1. Zr3Sn (space group Cmcm), (010) surface: r2SCAN work function 3.71 eV